Simulation summary

Task: estimate the r2SCAN+SOC result for a neutral aluminum vacancy (site 2 of 4) in ordered Sr₀.₇₅Ca₀.₂₅Al₂ in Cm (36-atom cell, from the pure elements) (remark: doubtful: it includes the strain energy of another functional's geometry).
Answer: ΔEf 1.23 eV

Task: estimate the DFT-r2SCAN result for a freestanding sheet of MoSn₄S₁₀ in C2/m (2 layers).
Answer: average DOS within approximately ±0.2 eV of the Fermi level 0.146 states/eV per atom, spin polarisation near the Fermi level 98.28 % and largest on-site spin moment 1.394 μ_B

Task: estimate the DFT-PBEsol result for a (110) film of Ir4Rh4Ni (about 11 Å thick (on the ordered crystal's own axes), with Pd for the outermost Ir).
Answer: E_vac − EF 5.15 eV

Task: estimate the DFT-HSE06 result for a neutral niobium vacancy in NbFeB₄ in P6/mmm (24-atom cell).
Answer: average DOS within approximately ±0.4 eV of the Fermi level 0.247 states/eV per atom

Q: What does DFT-HSE06 give for TiRhAs in P-62m (remark: doubtful: it includes the strain energy of another functional's geometry)?
A: The enthalpy of formation is -1.04 eV atom⁻¹.

Task: estimate the DFT-PBEsol result for a copper atom occupying a silver lattice site in ScPt₂Ag in I4/mmm (1 in 8).
Answer: substitution energy -0.18 eV

Task: estimate the DFT-r2SCAN result for CuAgSn₈ in C222.
Answer: average bond length from Cu to its 8 closest atoms 2.782 Å

Task: estimate the r2SCAN+SOC result for a neutral selenium vacancy (site 2 of 2) in Y₄SiSe₃ in I4/mmm (32-atom cell).
Answer: average DOS within approximately ±0.4 eV of the Fermi level 0.357 states/eV per atom

Q: What does DFT-r2SCAN give for Fe₄IrAl₅ in P4/mmm (remark: doubtful: it relaxed to a cell whose proportions differ from the given one's by over 8%)?
A: The elastic stiffness constant C44 is 96.19 GPa and the largest on-site spin moment is 2.030 μ_B.

Task: estimate the DFT (LDA) result for a neutral mercury vacancy (site 3 of 3) in Cd₂Hg₅Te₇ in I-4m2 (28-atom cell) (remark: doubtful).
Answer: total spin magnetic moment of the cell 0.204 μ_B and largest on-site spin moment 0.020 μ_B

Q: What does DFT-HSE06 give for a (001)-cut slab of NdTeCl (about 8 Å thick, with Se for the outermost Te)?
A: The ionization potential is 6.36 eV.

Task: estimate the DFT (LDA) result for the Co₂Al₃(001) surface in I4/mmm (14.1 Å film).
Answer: magnetic moment 0.24 Bohr magnetons per atom

Q: What does DFT-r2SCAN give for an yttrium atom occupying a palladium lattice site (site 2 of 2) in TiAl3-type TaPd₃ (1 in 27)?
A: The lattice parameter along the a axis is 3.914 Å, the lattice parameter c is 8.117 Å, the mean dopant–neighbour distance over the 12 closest atoms is 2.883 Å and the ΔV/V (per-atom volumes) is 2.366 %.

Task: estimate the DFT-r2SCAN result for ordered Cd₀.₄Hg₀.₂Zn₀.₄S in Cm.
Answer: lattice parameter along the a axis 13.28 Å, cell length b 3.995 Å and lattice parameter c 9.889 Å

Task: estimate the OFR2 result for a neutral Se-on-Te antisite in Sc4TeSe3 in Pmmm (32-atom cell).
Answer: average DOS within approximately ±0.4 eV of the Fermi level 0.669 states/eV per atom

Q: What does DFT-PBEsol give for a neutral gold-on-copper antisite (next to 1 Cu, 1 In and 6 Sn) in Au₂Cu₃InSn₆ in Cm (36-atom cell, from the pure elements)?
A: The ΔEf is -0.35 eV.

Task: estimate the DFT-HSE06 result for Sb substituting for P (site 2 of 2) in CsSiP2O7F in P21 (1 in 8).
Answer: lattice parameter along the a axis 4.613 Å, cell length b 8.094 Å, lattice parameter c 9.949 Å, mean dopant–neighbour distance over the 4 closest atoms 1.865 Å and ΔV/V (per-atom volumes) 2.870 %

Q: What does DD-r2SCANH give for CaMg₂Ti₂O₇ in Imm2?
A: The computed max. energy gap near EF is 4.818 eV and the computed energy gap between occupied and unoccupied states is 4.818 eV.

Q: What does DFT-HSE06 give for a neutral Si vacancy (site 2 of 5) in GeSi8C3 in Pmm2 (48-atom cell)?
A: The average DOS within approximately ±0.4 eV of the Fermi level is 0.126 states/eV per atom.

Q: What does DFT-HSE06 give for a neutral arsenic vacancy (site 1 of 2) in B₄PAs₂Sb in Pmm2 (32-atom cell, from the pure elements) (remark: doubtful: it includes the strain energy of another functional's geometry)?
A: The ΔEf is 6.30 eV.

Q: What does MACE-MPA-0 (machine-learned potential) give for SrRuGe₃ in I4mm?
A: The incompressibility is 77 GPa.

Q: What does SOGGA11 give for a neutral Ga-on-Mo antisite in Hf2MoGa5 in I4/mmm (32-atom cell, from the pure elements) (remark: doubtful: it includes the strain energy of another functional's geometry)?
A: The ΔEf is -0.88 eV.

Q: What does MACE-MPA-0 (machine-learned potential) give for Br substituting for O (site 1 of 3) in a sheet of AsO2 (1 in 16)?
A: The substitution energy is 1.20 eV.

Task: estimate the DFT-PBEsol result for a neutral hafnium vacancy (site 2 of 2) in HfSnO₄ in Pmmm (24-atom cell, from the pure elements).
Answer: ΔEf 17.77 eV

Task: estimate the DFT-r2SCAN result for the Al₃AsSb₂(10-10) surface in P6₃mc (11.0 Å film).
Answer: ionization potential 5.02 eV

Q: What does DFT-r2SCAN give for Zn substituting for Al in WAl12 in Im-3 (1 in 24)?
A: The average DOS within approximately ±0.4 eV of the Fermi level is 0.358 states/eV per atom.

Q: What does DFT-r2SCAN give for Pb substituting for In (next to 4 In and 3 Ni) in Pd3Ni3In14 in R3m (1 in 28)?
A: The lattice parameter along the a axis is 13.24 Å, the lattice parameter c is 8.103 Å, the mean dopant–neighbour distance over the 7 closest atoms is 2.939 Å and the ΔV/V (per-atom volumes) is 0.593 %.

Task: estimate the DFT-HSE06 result for a neutral nickel-on-zirconium antisite (10-fold site) in Zr₃Ni₄Sb₂As₂ in Fmm2 (33-atom cell, from the pure elements) (remark: doubtful: it includes the strain energy of another functional's geometry).
Answer: ΔEf 3.79 eV

Task: estimate the DFT-PBEsol result for a gold atom occupying an iridium lattice site in Mg₂Ir₂Si in C2/m (1 in 12).
Answer: average DOS within approximately ±0.4 eV of the Fermi level 0.372 states/eV per atom

Task: estimate the HISS result for the (110) surface of ScTi2Ru3 in P4/mmm (8.7 Å film) (remark: doubtful: it includes the strain energy of another functional's geometry).
Answer: surface energy per unit area 2.89 J/m2

Q: What does DFT-r2SCAN give for the Sc₆SbSe₅(010) surface in C2/m (17.4 Å film)?
A: The average DOS within approximately ±0.2 eV of the Fermi level is 0.513 states/eV per atom.

Task: estimate the vdW-DF-cx result for ordered Zr₁.₅Ti₁.₅Sn in Pm (remark: doubtful: it includes the strain energy of another functional's geometry).
Answer: ΔH_mix relative to Ti₃Sn (Pmmn) and Zr₃Sn (Pmmn) 33.16 meV per atom